Computed values

When Si3H8* → SiH3SiHSiH3* + H* on the Si-terminated Mo3Si(110) surface with 3.7 PF3/nm² preadsorbed (cell cross-section 1.35 nm^2) is calculated with RPBE//rev-vdW-DF2 (remark: not checked against measurements; the layer rearranges into a higher form than its reference, and a lower one may exist), the energy change of the surface reaction, each species adsorbed on its own is -0.29 eV.

When the reaction O-AlMe2* + H2O → O-AlMe(OH)* + CH4 (co-reactant's ligand exchange; following O-H* + AlMe3 → O-AlMe2* + CH4; the grafted Al is bonded to one O and one OH of the surface) on hydroxyl-terminated hexagonal La2O3(0001) with a surface OH density of 10.0 nm⁻² (periodic surface cell, 1.20 nm²) is calculated with rev-vdW-DF2//r2SCAN+rVV10 (remark: not checked against measurements), the adsorption energy before reaction (negative if bound) is -0.92 eV, the reaction energy from separated reactants to separated products is -1.65 eV, the ΔE_rxn from the separated reactants to the separated products, at the most favourable site found is -1.89 eV, the E(adsorbed products) − E(separated reactants), before desorption is -1.78 eV and the product desorption energy is 0.13 eV.

We ran r2SCAN on HSE06 geometries on a Ge(Al)-Ge(Al) pair in α-Al2O3 (#167) (charge -1, spin 1/2, about C1 symmetry, nucleus: O with 3 Al at 1.85 to 1.98 Å and 1 Ge at 2.14 Å, 2.14 Å from the atom with the most spin) (remark: this charge is never the stable one; in a test radical the isotropic part was over 25% off the all-electron value) and found that its isotropic ¹⁷O hyperfine constant A_iso is -43.0 MHz and its anisotropic ¹⁷O hyperfine coupling constant b (A∥ = a + 2b) is -8.08 MHz.

When the point defect Re(Ga) in Ga1 In1 O4 Zn1 (#10) (Ga and Zn ordered in rows, charge +1, spin 3/2, about C1 symmetry, nucleus: Zn with 4 O at 1.95 to 1.98 Å, 3.52 Å from the atom with the most spin) is calculated with HSE06 hybrid DFT (remark: the isotropic part lacks core polarization), the zinc-67 hyperfine interaction along the principal axis of weakest coupling is 8.50 MHz, the intermediate-magnitude principal value of the ⁶⁷Zn hyperfine tensor is 8.56 MHz and the ⁶⁷Zn HFC tensor eigenvalue of greatest magnitude is 10.0 MHz.

We ran LAK on r2SCAN geometries on a Zn atom (bonded to 5 O; to 4 O without the defect; 1.85 Å from the defect) at an O vacancy (charge +2; the missing O was bonded to 2 In and 2 Zn; nearest metals Zn at 1.8 Å, In at 2.3 Å, In at 2.3 Å, Zn at 2.8 Å and Ga at 3.3 Å) in amorphous oxide with a metal composition of In:Ga:Zn = 1:1:2 (remark: such values missed their lab check; a learned potential made the glass) and found that its ⁶⁷Zn quadrupole coupling C_Q (eQV_zz/h) is -17.9 MHz.

When the tetragonal (P42/nmc) phase of ZrO2 with cation-site Y on 3.12% of cation sites and anion-site H on 1.56% of anion sites (cell and ions relaxed to zero stress, single Zr31YO63H SQS cell) is calculated with DFT-LDA (remark: not checked against measurements), the mean high-frequency relative permittivity is 5.58.

When an ordered monolayer of the carboxylic acid C12H22O2 (R-COOH → RCOO* + ½ H2, R = undec-10-enyl) on unmodified platinum (111) is calculated with BEEF-vdW on rev-vdW-DF2 geometries (remark: not checked against measurements; a small difference, which magnifies errors), the differential reaction energy per molecule from 3.75 to 4.28 molecules/nm² (negative = favorable) is 0.1 eV and the differential reaction energy per molecule from 4.28 to 5.00 molecules/nm² (negative = favorable) is -0.2 eV.

We ran HSE06 on r2SCAN geometries on an O vacancy holding one H (charge 0; as H on metal; the missing O was bonded to 3 In; nearest metals In at 2.0 Å, In at 2.1 Å, In at 2.1 Å, Ga at 3.5 Å and In at 3.8 Å) in amorphous In-Ga-Zn oxide (In:Ga:Zn = 3:1:1) (remark: not checked against measurements; a learned potential made the glass; it may ionize in a larger cell; this form is never the stable one in HSE06) and found that its second-moment width √M2 of the full In, Ga and H ESR hyperfine envelope is 516.8 mT, its overall ESR hyperfine broadening from In, Ga and H nuclei (standard deviation σ, single dominant nucleus excluded) is 33.1 mT and its spin participation ratio (as a fraction of a cell of about 170 atoms) is 0.030.

We ran rev-vdW-DF2//r2SCAN+rVV10 on N2H4/GaAs(110), clean surface (adsorbed as the whole molecule, 0.74 per square nanometre) (remark: the same calculation in r2SCAN+rVV10 missed its lab check) and found that its binding energy to the surface (negative if bound) is -1.25 eV.

We ran PBEsol on rescaled r2SCAN geometries on P trapped at a vacancy of N in TiAlN2 (I41/amd) (P next to 3 Al and 3 Ti, including the vacancy's formation, P taken from PH3 with release of H2, removed N referred to the pure element) (remark: not checked against measurements) and found that its dissolution energy neglecting zero-point vibrations is 5.19 eV and its energy of dissolution (r2SCAN ZPVE included) is 5.05 eV.

When the reaction 5 Ni(CH2CHCH2)Cp(g) + 13 Al(C2H5)3(g) → Ni5Al3(s) + 5 Al(C2H5)2Cp(g) + 5 Al(CH2CHCH2)(C2H5)2(g) + 19 C2H4(g) + 19/2 H2(g) is calculated with ωB97M-V with measured sublimation enthalpies and rev-vdW-DF2's formation energy of the solid (remark: this method missed its lab check), the reaction enthalpy at 298 K is 3.34 eV.

We ran r2SCAN+rVV10 with HSE06 band edges + a hydrogenic model with r2SCAN's band mass on Y on Ge's site in Ge4SeS3 (P-1) (an ordered alloy, on the 2i site with 3 S neighbours at a mean 2.44 Å) (remark: this method missed its lab check) and found that its donor level (+1/0) above Ev is 1.59 eV and its donor level (+1/0) below Ec is 0.03 eV.